With GGA-PBEsol, we obtain for asymmetric CSL grain boundary in bcc Mo (Σ = 27, 35.4°, (1 -4 1)/(-11 -4 5)) with an O interstitial (ML-potential energy ranking 55 of 87 (1 = lowest energy), solute loading 0.79 atoms per nm²) (remark: not checked against measurements; the solute changed the boundary's structure) a segregation energy from its most stable site in bulk Mo (negative if bound) of -1.82 eV.